When the band of the Ge-H stretch of GeH2 bonded to two Si (the lower in wavenumber of 2 such; one mode per cell) at the reacting site before the step H* + H* → H2(g) (with one atom from each of two neighbouring top atoms that aren't dimerised (SiH-H and GeH-H); each site atom also has an outer H) on H-capped (001) face of silicon with 2×1 periodicity (2.4 nm² cell) is calculated with GGA-PBEsol (remark: not checked against measurements), the infrared band strength per cell for out-of-plane polarisation is 7.1 km/mol. When the band of the umbrella of SiH3 bonded to Si (one mode per cell) at the reacting site after the step SiH4(g) → SiH3* + H* (at the two atoms of one dimer (bare Si and bare Si)) on clean Si0.25Ge0.75(001)-2×1 (2.5 nm² cell) is calculated with r²SCAN+rVV10 (remark: not checked against measurements; this method's intensities are noisy on Si and Ge, and weak ones by twofold or more; the product may have lower forms), the infrared band strength per cell for out-of-plane polarisation is 120 km/mol.